Simulation summary

* gaseous SiHCl, name: chlorosilylene: binary-encounter-Bethe (BEB) theory on G0W0 levels//ωB97X-D3(BJ) (remark: not checked against measurements) total electron-impact ionization cross section at 10 eV 0.0896 Å², total electron-impact ionization cross section at 12 eV 0.523 Å², total electron-impact ionization cross section at 15 eV 1.68 Å², total electron-impact ionization cross section at 20 eV 3.65 Å², total electron-impact ionization cross section at 30 eV 6.05 Å², total electron-impact ionization cross section at 50 eV 7.55 Å²
* gaseous RuOI2, name: diiodooxoruthenium: binary-encounter-Bethe (BEB) theory on G0W0 levels//ωB97X-D3(BJ) (remark: not checked against measurements; a ground state's spin is unsure) total electron-impact ionization cross section at 10 eV 0.274 Å², total electron-impact ionization cross section at 12 eV 1.81 Å², total electron-impact ionization cross section at 15 eV 4.80 Å², total electron-impact ionization cross section at 20 eV 8.89 Å², total electron-impact ionization cross section at 30 eV 13.9 Å², total electron-impact ionization cross section at 50 eV 17.1 Å²
* gaseous GeHBr2, name: dibromogermyl radical: binary-encounter-Bethe (BEB) theory on G0W0 levels//ωB97X-D3(BJ) (remark: not checked against measurements) total electron-impact ionization cross section at 10 eV 0.105 Å², total electron-impact ionization cross section at 12 eV 0.780 Å², total electron-impact ionization cross section at 15 eV 3.05 Å², total electron-impact ionization cross section at 20 eV 6.37 Å², total electron-impact ionization cross section at 30 eV 10.3 Å², total electron-impact ionization cross section at 50 eV 12.6 Å²
* gaseous AlMe2(OtBu), name: (tert-butoxo)dimethylaluminium: binary-encounter-Bethe (BEB) theory on G0W0 levels//ωB97X-D3(BJ) (remark: not checked against measurements) total electron-impact ionization cross section at 10 eV 0.0187 Å², total electron-impact ionization cross section at 12 eV 0.565 Å², total electron-impact ionization cross section at 15 eV 2.77 Å², total electron-impact ionization cross section at 20 eV 8.14 Å², total electron-impact ionization cross section at 30 eV 15.7 Å², total electron-impact ionization cross section at 50 eV 21.8 Å²